DFT results

1. Ca3Tl8O4 (P-3m1): r²SCAN E_f -1.4 eV/atom
2. GaF2 (Cmc21): r²SCAN E_f -2.4 eV/atom
3. monoclinic Li3AlF6 (trilithium hexafluoroaluminate) (C2): r²SCAN (remark: without LO-TO splitting) top zone-centre optical mode 633 1/cm
4. ThPb3 (Pm-3m): isotropic Eliashberg theory in PBEsol, with spin-orbit coupling isotropic Migdal–Eliashberg critical temperature including the spin-orbit interaction 2.9 K
5. trigonal PbSb2O6 (lead metaantimonate) (P-31m): r2SCAN+rVV10 theoretical density 6.95 g/cm3, decomposition energy ΔE_d (compound minus competing phases) -64 meV/atom, cohesive energy 4.47 eV/atom
6. rhombohedral Na4CdSb2 (R-3m): r2SCAN, of the electrons alone, at long wavelengths birefringence 0.592, refractive index 2.474
7. Pr2O3 (P-4m2): r²SCAN (remark: 4f moments left out) magnetic moment 0.0 μB/atom
8. monoclinic YRhH4 (C2/m): r²SCAN DOS(E_F) 0.199 per eV per atom
9. trigonal Lu4NH4 (P-3m1): GGA-PBE E_f -0.8 eV/atom
10. rhombohedral MgPt4Al4 (R-3m): GGA-PBE magnetic moment 0.0 μB/atom
11. scheelite-type hafnium germanate: a calculation of effective masses (r2SCAN on HSE06's structure, without spin-orbit coupling) minimum eigenvalue of the hole effective-mass tensor 2.27 mₑ, hole effective mass in the heaviest direction 29.33 mₑ, separation ΔE between the top valence band and the next lower band at the hole band edge 0.00 eV, smallest vertical gap to the next band up among states near the conduction band edge 0.61 eV, minimum splitting between the top two valence bands near the VBM 0.00 eV
12. trigonal ZrTiTlC (P-3m1): GGA-PBEsol E_f -0.7 eV/atom
13. cubic Sc4Rh7Ge6 (Im-3m): r²SCAN theoretical density 8.28 g/cm3, decomposition energy ΔE_d (compound minus competing phases) -62 meV/atom, cohesive energy 5.54 eV/atom, DOS(E_F) 0.44 per eV per atom [experiment: density = 8.269 g/cm³ (U4Re7Si6 type, 293 K)]
14. rhombohedral MgAl2Te4 (R-3m): r2SCAN+rVV10, without spin-orbit coupling, averaged at 300 K average hole effective mass 1.72 mₑ
15. hexagonal BaCu2Ga (P6_3/mmc): linear response in PBEsol electron-phonon interaction constant λ 0.62
16. tetragonal LiGaSiTe4 (I-4): r²SCAN magnetic moment 0.0 μB/atom